Simulation summary

formula  space group  system  method  remark  substitution energy [eV]
AgInSe<sub>2</sub> (silver indium diselenide)  R-3m  P incorporated on the In sublattice, 1-in-7 replacement  TM  doubtful: it includes the strain energy of another functional's geometry  1.61
fergusonite yttrium niobate  C2/c  Te incorporated on the Nb sublattice, 1-in-8 replacement  LDA  doubtful: it includes the strain energy of another functional's geometry  6.46